- interstitial H near the interface of Al2O3 on As-terminated In0.5Ga0.5As(001), 9.2 Å into the In0.5Ga0.5As from interface 1, the upper As-terminated (001) face of In0.5Ga0.5As against Al2O3, bonded to 1 As + 1 In at charge +1, bonded to 1 Ga at charge -1: DFT (r2SCAN) (remark: one site in one model; shallow levels aren't counted) stable charge state for EF from EV to EC in In₀.₅Ga₀.₅As 1 e